compound & space group & method & net spin moment [Bohr magnetons per atom] \\
\hline
magnesium nickel fluoride (MgNiF$_4$) & I4$_1$md & r2SCAN+U & 0.0 \\
Ba2SrCr2O6 & I4/mmm & r2SCAN+U & 0.0 \\
CsEu2Cl6 & P-31m & r2SCAN+rVV10 & 1.4 \\
gadolinium rhenium carbide (Gd$_2$Re$_2$C$_3$) & C2/m & r2SCAN & 0.0 \\
rubidium thallium uranium bromide (RbTlUBr$_6$) & P-31c & r2SCAN+U & 0.2 \\
NiV2O6 & Amm2 & r2SCAN+U & 0.0 \\
intermetallic Nb$_2$CrFe & P4/mmm & r2SCAN & 0.3 \\
intermetallic Ti$_2$Ni & Fd-3m & r2SCAN & 0.1 \\
RbCuPdF5 & Imma & r2SCAN & 0.0 \\
Rb3La3USe8 & R-3m & r2SCAN+rVV10 & 0.0 \\
scandium magnesium nitride (Sc$_3$MgN) & P2$_1$/m & r2SCAN & 0.0 \\
Ca6NiBi2 & P-62m & r2SCAN+rVV10 & 0.0 \\
potassium uranium zirconium sulfide (K$_4$U$_3$ZrS$_8$) & R-3m & r2SCAN+rVV10 & 0.0 \\
intermetallic Fe$_3$Rh$_4$Sn & P4/mmm & r2SCAN & 0.5 \\
Ag$_2$Cl$_4$F$_2$Os & C2/m & r2SCAN+rVV10 & 0.0 \\
copper aluminum bromide (CuAl$_2$Br$_8$) & C2/m & r2SCAN+rVV10 & 0.0 \\